Calculated properties

At the r²SCANh level, LiRhS2 (space group P-3m1) shows an energy of hydrolysis to H2S of 0.07 eV per H₂O.